DFT results

## TbCrTeO$_{6}$ (space group P$\bar{3}$1c, #163)
r2SCAN+U results
incompressibility: 164 GPa

## Ag6AuGe (space group Amm2)
r2SCAN results
reflectivity at 450 nm: 70 %
reflectivity at 550 nm: 73 %
reflectivity at 633 nm: 76 %
reflectivity at 650 nm: 77 %

## MgTeO$_{4}$ (space group Cmmm, #65)
r2SCAN results
average atomic basin volume of magnesium from Bader analysis: 4.6 Å³
average atomic basin volume of tellurium from Bader analysis: 8.8 Å³
average atomic basin volume of oxygen from Bader analysis: 13.3 Å³

## K$_{5}$PPo (space group P4/mmm, #123)
r2SCAN+rVV10 results
minimum potassium–phosphorus bond distance d$_{min}$: 3.25 angstrom
nearest-neighbour K–K distance: 3.39 angstrom
minimum potassium–polonium bond distance d$_{min}$: 3.78 angstrom

## K$_{2}$Tl$_{2}$SnO$_{6}$ (space group C2/m, #12)
r2SCAN results
average electron effective mass: 0.37 m₀

## Rb3LiTl2F9 (space group P-3m1)
r2SCAN results
enthalpy of formation: -2.54 eV atom⁻¹

## CaAgAu$_{3}$ (space group Cmcm, #63)
r2SCAN results
imaginary part of the interband dielectric function at 3 eV: 5.8
imaginary part of the interband dielectric function at 5 eV: 5.0

## AlB2-type erbium disilicide
r2SCAN results
imaginary part of the interband dielectric function at 0.5 eV: 24
imaginary part of the interband dielectric function at 0.75 eV: 24
imaginary part of the interband dielectric function at 1 eV: 32
imaginary part of the interband dielectric function at 1.25 eV: 37
imaginary part of the interband dielectric function at 1.5 eV: 41
imaginary part of the interband dielectric function at 2 eV: 24